DFT results

## adsorbate-free Ir (111) facet, Cl atom (bonded to Ge) of intact adsorbed GeCl4, 0.98 nm⁻² coverage
r2SCAN+rVV10 results
remark: partly dissociated, with a bond stretched by over 18%; at best metastable, as a reacted form is lower
bond length Cl-Ge: 2.15 Å
height above the adsorbate-free surface's top heavy atom: 4.6 Å